Formula	Symmetry	System	Theory	Result
Ca3Ag2Sn	P4/mmm	-	HSE06	electronic DOS in a window of about ±0.2 eV centered on the Fermi energy 0.406 states/eV per atom; E_VRH 52.50 GPa; second-order elastic constant C13 29.57 GPa; second-order elastic constant C44 27.44 GPa
AlB2-type yttrium disilicide	-	+2% uniaxial strain along [0001]	r2SCAN	electronic DOS in a window of about ±0.2 eV centered on the Fermi energy 0.550 states/eV per atom; average Fermi velocity 7.348 10⁵ m/s; longitudinal stress in uniaxial tension (+) or compression (−) 2.365 GPa
Pd2CoIn	P4/mmm	-	HSE06	electronic DOS in a window of about ±0.2 eV centered on the Fermi energy 0.208 states/eV per atom; spin polarisation in the vicinity of the Fermi level -19.26 %; polycrystalline shear modulus in the Voigt-Reuss-Hill approximation 56.20 GPa; E_VRH 148.5 GPa; second-order elastic constant C11 191.3 GPa; second-order elastic constant C12 102.9 GPa
Mo3Ni5	Pmm2	-	r2SCAN	electronic DOS in a window of about ±0.2 eV centered on the Fermi energy 1.102 states/eV per atom